First-principles data

Calculations on ReMnSr2Sb4 in I-4m2 with PBE yield a calculated density of 6.971 g cm⁻³, a mean nearest-neighbour distance of 2.957 Å, a cell length a of 4.311 Å, a lattice constant c of 23.17 Å and a mean first-shell distance at the Sb site of 3.064 Å.